DFT results

Calculations on GdSc2ZnN (space group P4/mmm) with DFT-PBEsol yield a formation energy of -0.9 eV per atom.

With rVV10, we obtain for Sr4Ag3Ga (space group Pmm2) a density of states within about 0.2 eV of the Fermi level of 0.635 states/eV per atom.

Calculations on Ni8Al (space group I4/mmm, tetragonal) with DFT-PBEsol yield a density of states within about 0.2 eV of the Fermi level of 1.346 states/eV per atom, a spin polarisation near the Fermi level of -55.59 % and a largest spin moment on one atom of 0.396 μB.

With MS-B86bl, we obtain for Co4PdNi (space group P-6m2) a calculated band gap of 0.0 eV.

Calculations on VMo2NbS8 (space group P2/m, monoclinic) with DFT-PBEsol yield a calculated band gap of 0.0 eV.

Calculations on CdTi2C (space group R-3m, rhombohedral) with DFT-PBEsol yield a density of states within about 0.2 eV of the Fermi level of 0.497 states/eV per atom and a mean Fermi velocity of 3.218 10⁵ m/s.

Calculations on Sn4N5 (space group C2/m) with MACE-MPA-0 (machine-learned potential) yield a shear modulus (Hill average) of 47.23 GPa, a Young's modulus (Hill average) of 125.8 GPa, a Poisson's ratio (Hill average) of 0.332, a longitudinal speed of sound in a polycrystal of 5.090 km/s, a transverse speed of sound in a polycrystal of 2.552 km/s and an elastic Debye temperature of 354.8 K.

Calculations on Fe6C3N2 (space group R-3m, rhombohedral) (using the Al6C3N2 cell parameters) with MACE-MPA-0 (machine-learned potential) yield a shear modulus (Hill average) of 14.49 GPa, a Young's modulus (Hill average) of 41.34 GPa, an elastic constant C11 of 115.6 GPa, an elastic constant C12 of 99.41 GPa, an elastic constant C13 of 81.01 GPa and an elastic constant C33 of 97.79 GPa.